Compound & System & Theory & Remark & Result \\
\hline
the reaction NH3* + Br* → NH2* + HBr* on Mo(110) precovered with 6.2 Br per nm² & 1.12 nm² cell & r2SCAN+rVV10//rev-vdW-DF2 & not checked against measurements & reaction energy for separately adsorbed reactants and products 1.76 eV \\
surface reaction Ru(OH)(ads) + H(ads) → Ru(ads) + H2O(ads) on Ru(0001) & - & rev-vdW-DF2 & this method puts whole depositions too far uphill & reaction energy for separately adsorbed reactants and products 0.85 eV \\
amorphous SiO2 with 4.1 OH per 100 Å² of surface & reaction O-H* + Ru(EtCp)(dmpd) → O-Ru(EtCp)* + Hdmpd (Ru(EtCp)(dmpd) = (2,4-dimethylpentadienyl)(ethylcyclopentadienyl)ruthenium) at a full inhibitor layer of (dimethylamino)trimethylsilane (bound by SiMe3(NMe2) + H* → SiC3H9* + C2H7N; 2.8 per nm²), less one molecule per cell,, surface cell area 1.45 nm² & r2SCAN+rVV10 & not checked against measurements; one patch of a glass that a learned potential made; the slab has a lower form & reaction energy to the adsorbed products, relative to the separated reactants -0.07 eV; ΔE, separated reactants → separated products 1.33 eV \\
loss of one H atom from adsorbed CH3C(O)CC(CH2)O to the Ir(211) surface, leaving CH3C(O)CC(CH)O* and H* & - & optB88-vdW//rev-vdW-DF2 & not checked against measurements & reaction energy for separately adsorbed reactants and products -0.16 eV \\
surface reaction COOH(ads) → CO2(ads) + H(ads) on C49-TiSi2(021) with Si termination (lattice parameters a < c < b) & - & rev-vdW-DF2 & not checked against measurements & reaction energy for separately adsorbed reactants and products -0.14 eV \\
loss of one H atom from adsorbed CH3C to the Rh(111) surface, leaving CH2C* and H* & - & optB88-vdW//rev-vdW-DF2 & not checked against measurements & reaction energy for separately adsorbed reactants and products 0.30 eV \\
reaction Ti(N(CH3)2)(Cp)* → Ti(Cp)* + N(CH3)2* on Si-terminated TiSi(210) (axes b < c < a) & - & r2SCAN+rVV10//rev-vdW-DF2 & this method puts whole depositions too far uphill & reaction energy for separately adsorbed reactants and products 0.68 eV \\
CH3CNCH3* dissociation to CH3CNCH2* + H* on the IrAl(110) surface exposing both Al and Ir & - & rev-vdW-DF2 & not checked against measurements & reaction energy for separately adsorbed reactants and products 0.45 eV \\
glassy Al2O3 & reaction Al-O + H2S → Al-SH + H-O of one molecule with one Al-O bond, one bond chosen for a low-lying TS, d(Al–O) = 1.77 Å, ∠Al–O–Al = 91° and 138° from this bond, 4 O on the attacked Al, 3 Al on the leaving O & r2SCAN on r2SCAN+rVV10 geometries & the same calculation in r2SCAN+rVV10 missed its lab check on reaction energies; a learned potential made the glass; other bonds change too; the search is unsure in glasses with a metal; the attacked bond doesn't fully break & ΔE_rxn (vs. free molecule + empty glass, negative = favourable) 0.85 eV \\
Si(100)-(2×1), with one Cl on each dimer atom & reaction Cl* + SiHCl3 → H* + SiCl4, 1.18 nm² cell & rev-vdW-DF2//r2SCAN+rVV10 & not checked against measurements & reaction energy to the adsorbed products, relative to the separated reactants -0.27 eV; ΔE, separated reactants → separated products 0.03 eV; ΔE_des (gaseous product) 0.30 eV \\
amorphous TiO2 with 4.1 OH per 100 Å² of surface & reaction Ru(tmm)(CO)3 → Ru(tmm)(CO)2* + CO (Ru(tmm)(CO)3 = tricarbonyl(trimethylenemethane)ruthenium) at a full inhibitor layer of aniline (bound by aniline + OH* → C6H6N* + H2O; 2.7 per nm²), surface cell area 1.46 nm² & HSE06-D3(BJ)//r2SCAN+rVV10 & not checked against measurements; one patch of a glass that a learned potential made & reaction energy to the adsorbed products, relative to the separated reactants 0.49 eV; ΔE, separated reactants → separated products 0.53 eV \\